First-principles data

We ran r2SCAN meta-GGA on Li$_{3}$PS$_{4}$ (I$\bar{4}$2m, no. 121) ([110] axis strained uniaxially by +2%) (remark: doubtful) and found that its CBM effective mass is 1.20 m₀.

We ran PET-OMat-S (machine-learned potential) on ordered Cd$_{0.5}$Zn$_{0.5}$S (R3m, no. 160) (in the CdZnSe$_{2}$ lattice) and found that its frequency of the lowest Γ-point optical mode (negative values denote imaginary frequencies) is 59.15 cm⁻¹.